AuAl2 intermetallic in No. 225, vacancy-mediated W diffusion, substituting for Al, as a complex with a vacant Al site; RPBE on r²SCAN geometries; transition-state tungsten magnetic moment: 1.22 μ_B